Simulation summary

Crystal  Space group  Case  Functional  Remark  Result
ordered InTe0.5S0.5  #69  (010) biaxial strain, ε_∥ = +3%, ε_⊥ = 0  r2SCAN meta-GGA  -  energy difference ΔE with respect to the unstrained lattice 10.70 meV/atom; avg. in-plane stress (+ = tension) 1.814 GPa
HfSi4C3Ge2  #119  -3% uniaxial deformation along [001], cell otherwise fixed  DFT (PBEsol)  doubtful  energy difference ΔE with respect to the unstrained lattice 9.829 meV/atom
HfTi2N3  #71  [100] axis strained uniaxially by +2.4%  PET-OMat-S (machine-learned potential)  -  energy difference ΔE with respect to the unstrained lattice 6.409 meV/atom; longitudinal stress in uniaxial tension (+) or compression (−) 8.288 GPa
rock-salt TiC  -  +1.5% biaxial strain parallel to (001)  MEAM (force field)  -  energy difference ΔE with respect to the unstrained lattice 8.447 meV/atom; avg. in-plane stress (+ = tension) 8.112 GPa
Ta2VC3  Immm  +1.5% biaxial strain in the (100) plane, other dimensions held  PET-OMat-S (machine-learned potential)  -  energy difference ΔE with respect to the unstrained lattice 10.19 meV/atom; avg. in-plane stress (+ = tension) 9.856 GPa
ScAl2N3  #156  +1% biaxial strain parallel to (0001)  AM05  -  energy difference ΔE with respect to the unstrained lattice 2.795 meV/atom; avg. in-plane stress (+ = tension) 3.632 GPa
ordered Sn0.5Ge0.5Se  -  2D slab, uniaxial Δa/a_0 = +1%, with a the shortest lattice vector  DFT (PBE)  -  energy difference ΔE with respect to the unstrained lattice 0.345 meV/atom; uniaxial stress (tension positive) 0.252 N/m
InAl3N4  P3m1  -3.6% uniaxial strain along [0001]  PET-OMat-S (machine-learned potential)  -  energy difference ΔE with respect to the unstrained lattice 13.92 meV/atom; longitudinal stress in uniaxial tension (+) or compression (−) -9.883 GPa
Ni2CuAl3  Pm  +1.5% biaxial strain in the (100) plane  EAM (force field)  doubtful: it relaxed to a cell whose proportions differ from the given one's by over 8%  energy difference ΔE with respect to the unstrained lattice 2.398 meV/atom; avg. in-plane stress (+ = tension) 1.840 GPa
AuCu2Sn3  Cm  -1.5% biaxial strain in the (001) plane  MACE-MPA-0 (machine-learned potential)  -  energy difference ΔE with respect to the unstrained lattice 2.658 meV/atom; avg. in-plane stress (+ = tension) -1.378 GPa
Sc2GaAlO6  P-6m2  -3.6% biaxial strain in the (11-20) plane  SevenNet-0 (machine-learned potential)  -  energy difference ΔE with respect to the unstrained lattice 24.46 meV/atom; avg. in-plane stress (+ = tension) -9.802 GPa
B3 AlAs  -  +2.25% biaxial strain parallel to (001)  DFT (PBEsol)  -  energy difference ΔE with respect to the unstrained lattice 7.309 meV/atom; avg. in-plane stress (+ = tension) 2.242 GPa
ordered GaP0.25As0.5Sb0.25  #38  [010] axis strained uniaxially by +2%  GFN1-xTB (tight binding)  -  energy difference ΔE with respect to the unstrained lattice 2.359 meV/atom; longitudinal stress in uniaxial tension (+) or compression (−) 1.498 GPa
zinc-blende InP  -  +3% biaxial strain parallel to (001)  RPBE  -  energy difference ΔE with respect to the unstrained lattice 11.68 meV/atom; avg. in-plane stress (+ = tension) 2.227 GPa
anatase TiO2  -  -1% biaxial strain parallel to (110)  GFN1-xTB (tight binding)  -  energy difference ΔE with respect to the unstrained lattice 1.412 meV/atom; avg. in-plane stress (+ = tension) -2.247 GPa
ordered BaZr0.5Ti0.5O3  #123  (110) biaxial strain, ε_∥ = +2%, ε_⊥ = 0  rigid-ion Morse (force field)  -  energy difference ΔE with respect to the unstrained lattice 12.56 meV/atom; avg. in-plane stress (+ = tension) 6.886 GPa
ordered InP0.875As0.125  #146  -3.6% uniaxial deformation along [0001], cell otherwise fixed  PBE+D3  -  energy difference ΔE with respect to the unstrained lattice 10.98 meV/atom; longitudinal stress in uniaxial tension (+) or compression (−) -4.140 GPa
ordered Zn0.5Hg0.5Se0.5Te0.5  #25  +3% biaxial strain parallel to (001)  Stillinger-Weber (force field)  -  energy difference ΔE with respect to the unstrained lattice 9.339 meV/atom; avg. in-plane stress (+ = tension) 1.757 GPa
L10 NiCu  -  [110] axis strained uniaxially by +0.5%  PET-OMat-S (machine-learned potential)  -  energy difference ΔE with respect to the unstrained lattice 0.096 meV/atom; longitudinal stress in uniaxial tension (+) or compression (−) 0.532 GPa
Sn3Ge3N8  R-3m  +2.25% biaxial strain in the (0001) plane, other dimensions held  SevenNet-0 (machine-learned potential)  -  energy difference ΔE with respect to the unstrained lattice 14.53 meV/atom; avg. in-plane stress (+ = tension) 8.135 GPa
rhombohedral In2O3  -  -1.5% biaxial strain parallel to (0001)  CHGNet 0.3.0 (machine-learned potential)  -  energy difference ΔE with respect to the unstrained lattice 3.886 meV/atom; avg. in-plane stress (+ = tension) -3.256 GPa
BaPbZr2O6  #123  [001] axis strained uniaxially by +1.6%  PET-OMAD-S (machine-learned potential)  -  energy difference ΔE with respect to the unstrained lattice 2.960 meV/atom; longitudinal stress in uniaxial tension (+) or compression (−) 4.046 GPa
Y2Sc3N5  #12  [100] axis strained uniaxially by +0.8%  DFT (PBEsol)  -  energy difference ΔE with respect to the unstrained lattice 0.811 meV/atom; longitudinal stress in uniaxial tension (+) or compression (−) 2.762 GPa
NaMnO2  P-1  +1% uniaxial strain along [001], other dimensions held  PET-OMat-S (machine-learned potential)  -  energy difference ΔE with respect to the unstrained lattice 0.617 meV/atom; longitudinal stress in uniaxial tension (+) or compression (−) 1.700 GPa